Calculations on L12 CoNi3 (+0.8% isotropic strain within the (001) plane) with SOGGA yield a calculated band gap of 0.0 eV.

With HSE06, we obtain for FO3SeY in P2_1/m, monoclinic a calculated band gap of 5.6 eV.

With AM05, we obtain for ordered ZnGa0.5Al0.5 in C2/m, monoclinic a calculated band gap of 0.0 eV.

Calculations on Ir5Ta3 in Amm2, orthorhombic with MS2 yield a calculated band gap of 0.0 eV.

Calculations on Cu2MnSe4Si in I-42m, tetragonal (+0.8% isotropic strain within the (001) plane) with PBEsol+DMFT yield a calculated band gap of 1.4 eV.

With HISS+SOC, we obtain for AlHO3Sr2 in I4mm, tetragonal a calculated band gap of 6.0 eV.

With HSE06, we obtain for Al7Pt in Fm-3m, cubic a calculated band gap of 0.0 eV.

With HSE06, we obtain for Ge2HfO7Sn in C2, monoclinic a calculated band gap of 4.1 eV.

Calculations on Cl2F2V in P2/c, monoclinic with optB88-vdW+SOC yield a calculated band gap of 0.0 eV.

Calculations on Ga3AlAs3N in Pmm2 with HSE06 yield a calculated band gap of 0.0 eV.

Calculations on BrF2Na in P6_3/mmc, hexagonal (-0.5% axial strain in the [0001] direction) with rSCAN yield a calculated band gap of 1.9 eV.

Calculations on BaBO3 in P1 (at 1.5 GPa) with HISS yield a calculated band gap of 6.1 eV.

Calculations on Y2TaNbO8 in C2 with HSE06 yield a calculated band gap of 5.3 eV.

Calculations on Al4O7Sr in C2/c, monoclinic (-2% axial strain in the [010] direction) with DD-r²SCANH yield a calculated band gap of 7.9 eV. In experiments on Al4O7Sr (C2/c), the optical gap is 5.11 eV (powder, doped with 15% Dy3+, combustion synthesis, UV absorption).

With PBEsol, we obtain for Zn4Cu2Ga in I4/mmm (on the lattice of Au4Cu2Ga) a calculated band gap of 0.0 eV.

Calculations on MoSi6Ta2 in C222, orthorhombic with r2SCAN yield a calculated band gap of 0.0 eV.

With N12, we obtain for rhombohedral Ni3Se2 a calculated band gap of 0.0 eV.

Calculations on MgPd3Ti2 in P4/mmm, tetragonal with PBEsol+DMFT yield a calculated band gap of 0.0 eV.

With DD-PBE0, we obtain for O4Ru in C2/c, monoclinic (under 3 GPa) a calculated band gap of 4.8 eV.

With HSE06, we obtain for In5GaAs3PSb2 in P1 (+1.2% biaxial strain in the (010) plane) a calculated band gap of 0.2 eV.

With r²SCAN0, we obtain for AuC4N4Rb3 in R3c, rhombohedral a calculated band gap of 6.6 eV.

With HSE06, we obtain for ordered Sc0.4Ga0.4Al0.2N in R3m, rhombohedral a calculated band gap of 3.6 eV.

Calculations on ClO3Tl in R3m, rhombohedral with PBEsol yield a calculated band gap of 4.4 eV.

With HSEsol, we obtain for AlCu2S2Se2Tl in P1, triclinic a calculated band gap of 1.1 eV.